Formula & Symmetry & Case & Theory & Remark & Result \\
\hline
Zr$_2$TaSe$_4$Te$_2$ & C2/m, #12 & - & DFT (r2SCAN) & - & energy of formation -1.15 eV/atom \\
Sc$_6$AlGaN$_2$ & Fm$\bar{3}$m, #225 & - & optB88-vdW & - & energy of formation -1.24 eV/atom \\
Sc$_9$Hf$_2$Zr & Immm, #71 & -2.25% uniaxial strain along [010] & HSEsol & - & calculated band gap 0.00 eV \\
Al6N3PAs2 & P31m & - & hybrid DFT (HSE06) & - & volume 15.6 Å³/atom \\
MgBe$_2$HgTe$_4$ & P$\bar{4}$2m, #111 & - & DFT (r2SCAN) & doubtful & mean electron mass 0.15 m_e \\
Ni$_4$MnGe$_3$ & Im$\bar{3}$m, #229 & - & hybrid DFT (HSE06) & not the ground state & energy of formation -0.23 eV/atom \\
Y2GeO5 & Cmc21 & - & DFT-PBEsol & - & shear modulus (Hill average) 53.90 GPa; Young's modulus (Hill average) 135.0 GPa; Poisson's ratio (Hill average) 0.253; longitudinal speed of sound in a polycrystal 5.601 km/s; transverse speed of sound in a polycrystal 3.223 km/s \\
HfAu$_2$ & I4/mmm, #139 & - & r2SCAN+SOC & - & density of states within about 0.2 eV of the Fermi level 0.484 states/eV per atom \\
TaPtAl & F$\bar{4}$3m, #216 & -3.6% uniaxial strain along [110] & DFT-PBEsol & - & energy relative to the unstrained cell 16.61 meV/atom; uniaxial stress, positive in tension -7.739 GPa \\
Ti$_3$Pt$_3$Ge$_2$C & I$\bar{4}$m2, #119 & - & DFT (r2SCAN) & without LO-TO splitting & top optical phonon 332 cm-1 \\
Al$_2$TeSe$_4$ & I4/m, #87 & - & PET-OMAD-S (machine-learned potential) & - & bulk modulus 24 GPa \\
Ba$_4$PtP & P2/m, #10 & -1% biaxial strain in the (010) plane & DFT (r2SCAN) & - & volume 48.1 Å³/atom \\
Cd$_2$GeSe$_4$ & I$\bar{4}$, #82 & - & DFT (LDA) & - & calculated band gap 0.81 eV \\
Sb2Ga2Al3As7 & R3m & - & PET-MAD-S 1.6 (machine-learned potential) & - & lowest optical phonon at the zone centre (negative if imaginary) -27.52 cm⁻¹ \\
HfRhCo$_4$ & F$\bar{4}$3m, #216 & - & MACE-MPA-0 (machine-learned potential) & - & shear modulus (Hill average) 80.57 GPa; Young's modulus (Hill average) 212.4 GPa; elastic constant C11 298.3 GPa; elastic constant C12 142.7 GPa; elastic constant C44 82.47 GPa; Poisson's ratio (Hill average) 0.318 \\
KNa$_2$P & Pmmn, #59 & +0.75% biaxial strain in the (001) plane & DFT-PBEsol & without LO-TO splitting & top optical phonon 228 cm-1 \\
KLi$_2$Sb & R3m, #160 & - & DFT (LDA) & - & mean electron mass 0.16 m_e \\
PbSiTeO$_6$ & P312, #149 & on the lattice of PbGeTeO6 & DFT-PBEsol & - & calculated band gap 1.81 eV \\
Rb2AuAs & Cmcm & - & AM05 & without LO-TO splitting & top optical phonon 206 cm-1 \\
BaIrRhO$_6$ & P312, #149 & +0.5% uniaxial strain along [0001] & SevenNet-0 (machine-learned potential) & - & energy relative to the unstrained cell 0.071 meV/atom; uniaxial stress, positive in tension 0.308 GPa \\
BaAuH$_3$ & R3m, #160 & - & HSE12s & - & calculated smallest direct gap 3.506 eV; hole mass (harmonic mean over directions) 1.079 m_e \\
Sc$_2$InYN$_4$ & R$\bar{3}$m, #166 & - & DFT-PBEsol & - & calculated band gap 0.65 eV \\
ZrPtPdZn & F$\bar{4}$3m, #216 & - & DFT (LDA) & - & energy of formation -0.77 eV/atom \\
VGeO4 & I-4 & -1% uniaxial strain along [001] & MS-PBEl & - & net moment 0.17 μB/atom \\